Simulation summary

Task: estimate the rev-vdW-DF2 result for the reaction Ti(CH3CH(CH3)O)4* + H* → Ti(CH3CH(CH3)O)3* + CH3CH(CH3)OH* on Si-terminated C54-TiSi2(111) precovered with 13.2 H per nm² (in-plane cell area 1.82 nm²) (remark: the layer has a lower arrangement that the search missed; the surface itself rearranges; the layer rearranges into a higher form than its reference, and a lower one may exist; the search may have missed a lower arrangement of the layer; may include a further rebuilding of the surface; the barrier may be too low, as DFT didn't follow the whole path).
Answer: Ti-O distance in the transition state (breaking bond) 3.59 Å, O-H distance in the transition state (forming bond) 1.34 Å, magnitude of the transition state's imaginary frequency (rigid slab) 1369 cm-1, net Bader charge on the adsorbate in the transition state -0.55 e and zero-point correction to the forward barrier -0.09 eV